Computed values

tetragonal Ag2ZnSiTe4 (space group #121), gap: HSE06, wavelength: 248, period: 100, width: 30, height: 150 by r2SCAN with the gap of HSE06, with independent particles => film's refractive index n at 248 nm 2.50, film's extinction coefficient k at 248 nm 2.12
KNa4(CN2)2(N3) (space group C2/m), (11-1) surface by r²SCAN (remark: may be polar) => surface energy 0.7 J/m²
rhombohedral Mg2Ni9Zn2Ga6 (space group #166) by r²SCAN => density 7.42 g/cm³, energy above competing phases 9 meV/atom, cohesive energy 3.77 eV/atom, states at Fermi level 0.42 per eV per atom
Zn4Te3S (space group Pmn21), (210) surface by r²SCAN => surface energy 0.3 J/m²
tetragonal LiGa2Al (space group #123) by r²SCAN => formation energy -0.1 eV per atom
tetragonal V2Mn5Co2Ga3 (space group #107), (116) facet by r²SCAN => surface energy 1.9 J/m²
rhombohedral SrCo12B6 (space group #166) by r²SCAN => volume 10 Å³ per atom
monoclinic SrCaScInTe4 (space group #10) by r²SCAN => density 4.98 g/cm³, energy above competing phases 42 meV/atom, cohesive energy 3.88 eV/atom
monoclinic Ag2PtO3 (space group #12), (20-1) facet by r²SCAN => surface energy 0.8 J/m²
orthorhombic VSi2O2N3 (space group #63) by r²SCAN => volume 9 Å³ per atom
monoclinic Be2BPN4 (space group #7) by HSE06 => computed band gap 6.6 eV
β-Ge3N4 (space group P63/m), (11-20) surface by r²SCAN => ionization potential 5.4 eV
Cs6PdGe2S8 (space group P-1) by the Bethe-Salpeter equation (on r2SCAN's bands) => binding energy of the lowest singlet exciton by the Bethe-Salpeter equation 1.438 eV, separation of the lowest singlet from the first that isn't dark 806 meV, height of the lowest singlet exciton above the lowest triplet 421.9 meV
orthorhombic SmRhSe3 (space group #62) by r²SCAN (remark: 4f moments left out) => net magnetic moment 0.0 μB per atom
monoclinic HfZrO (space group #14) by r²SCAN => plasma energy in r2SCAN 2.59 eV, resistivity at 300 K of a square wire 8 nm wide in r2SCAN 48.5 μΩ cm, phonon-limited resistivity at 77 K by Ziman's formula in r2SCAN 5.68 μΩ cm, Drude lifetime of the electrons at 300 K in r2SCAN 17.2 fs, rise of the phonon-limited resistivity with temperature at 300 K in r2SCAN 0.383 % per K, ratio of the highest to the lowest resistivity by direction 1.87
tetragonal CdV2O4 (space group #88) by r2SCAN+U => density 5.59 g/cm³, energy above competing phases -22 meV/atom [experiment: CdV2O4 (Fd-3m): density 5500 kg/m³]
Heusler Fe2TiSb by r²SCAN => density 8.38 g/cm³, energy above competing phases 137 meV/atom, cohesive energy 4.29 eV/atom, states at Fermi level 0.29 per eV per atom
Al7B18 (space group R-3m) by r²SCAN => volume 9 Å³ per atom
SrSb2Te4 (space group R-3m) by r2SCAN+rVV10 => net magnetic moment 0.0 μB per atom
triclinic SrCaTa4Si8O28 (space group #1) by HSE06 => computed least direct gap 5.50 eV
orthorhombic Nb3Be2Ge2 (space group #71) by PBEsol => net magnetic moment 0.0 μB per atom
tetragonal ordered CdSe0.75S0.25 (space group #121) by r²SCAN => lattice thermal conductivity along a at 300 K by the Boltzmann equation in r2SCAN 7.55 W/(m K), lattice thermal conductivity along b at 300 K by the Boltzmann equation in r2SCAN 7.55 W/(m K), lattice thermal conductivity along c at 300 K by the Boltzmann equation in r2SCAN 7.43 W/(m K), free path beyond which half of the heat is carried at 300 K by the Boltzmann equation in r2SCAN 250.6 nm, mean lattice thermal conductivity with one isotope of each element at 300 K by the Boltzmann equation in r2SCAN 7.64 W/(m K), share of the heat-carrying phonons' scattering that is by four-phonon collisions in r2SCAN at 300 K 38 %
BeW6O12 (space group R3) by r²SCAN => mean linear thermal expansion at 300 K in the full quasi-harmonic approximation by r2SCAN 3.7 10⁻⁶/K, share of the positive part of the expansion at 300 K that modes with a negative Grüneisen parameter cancel, by r2SCAN 3 %
wurtzite LaN (space group P63mc) by r²SCAN => static dielectric constant 17